Computed values

1. low quartz (SiO₂), Mg_{Si}–As_{Si} pair, charge 0, spin 1/2, about C1 symmetry, nucleus: O with 2 Si at 1.61 to 1.63 Å, 5.03 Å from the atom with the most spin: DFT-HSE06 (remark: HSE06, which gave the structure, may spread the hole too far) net p spin on the atom (in its PAW sphere) 0.021 electrons
2. monoclinic HfO₂, point defect W_{Hf}, charge -1, spin 3/2, about C1 symmetry, nucleus: O with 3 Hf at 2.07 to 2.13 Å and 1 W at 2.72 Å, 2.72 Å from the atom with the most spin: DFT-HSE06 net p spin on the atom (in its PAW sphere) 0.025 electrons